Crystal, Symmetry, System, Method, Remark, Result, lab value
rock-salt BaS, Fm-3m, -, r2SCAN and r2SCAN+rVV10, -, low-frequency dielectric constant 12.6, static permittivity = 11.3
CaMg2Bi2, No. 164, holes in the valence band, r2SCAN + SOC, "The undoped crystal's own electrons and holes change the coefficient by 10 μV/K or more up to 10¹⁸ per cm³ at 600 K and up to 10¹⁹ at 900 K, and the second set's often at heavier doping and lower temperature too. Those values hang on the gap, and on giving electrons and holes the same relaxation time. r2SCAN usually makes a gap too narrow. HSE06 gives these bands a gap of 0.51 eV", S at carrier concentration 1e+18 cm⁻³ and T = 900 K 12 μV K⁻¹; S at carrier concentration 1e+19 cm⁻³ and T = 900 K 263 μV K⁻¹; S at carrier concentration 1e+20 cm⁻³ and T = 900 K 158 μV K⁻¹, -